First-principles data

formula & symmetry & system & theory & remark & result \\
\hline
Ca-In compound CaIn3 & P6_3/mmc & neutral boron interstitial defect, 24-atom supercell, Ca-rich conditions & PET-MAD-S 1.6 (machine-learned potential) & - & defect formation energy 1.93 eV \\
calcium hafnium tantalum nitride (Ca3Hf2TaN6) & C2/m & zirconium incorporated on the hafnium sublattice, substituted fraction x = 1/6 & PBEsol & doubtful: it relaxed to a cell whose proportions differ from the given one's by over 8% & substitutional energy 0.15 eV \\
LiSrMgSiN3 & C2/m & - & PBEsol & - & ΔH_f -1.10 eV per atom \\
Mn2Ge & I4/mmm & - & PBEsol & - & near-Fermi-level density of states (DOS, window half-width ≈ 0.4 eV) 0.994 states/eV per atom; spin polarization ratio near the Fermi energy 17.75 %; highest spin moment of any atom 2.314 Bohr magnetons \\
MgCd7O8 & P3m1 & - & SOGGA & - & computed energy gap between occupied and unoccupied states 0.038 eV \\
Mg-Sc-Pt compound MgSc5Pt4 & P4/mmm & (101) facet, 9.8 Å thin film & r2SCAN+SOC & - & electron work function 3.84 eV \\
Ti4InGeC2 & P-6m2 & (11-20) facet, 4.6 Å thin film & HSE06 & - & near-Fermi-level density of states (DOS, window half-width ≈ 0.2 eV) 0.369 states/eV per atom \\
HfZrCS & P-6m2 & - & r2SCAN & - & near-Fermi-level density of states (DOS, window half-width ≈ 0.4 eV) 0.211 states/eV per atom \\